DD-RSH-CAM predicts that a Be-for-Se substitution (site 2 of 2) in ε-InSe in P-6m2 (sublattice concentration 1/16) (remark: doubtful) has a net magnetic moment of the simulation cell (spin only) of 0.500 Bohr magnetons and a maximum spin magnetic moment on a single atom of 0.098 Bohr magnetons.
HSE03 predicts that the (0001) surface of MgCoO3 in R-3 (13.5 Å film) has a net spin moment of 0.2 μB per atom.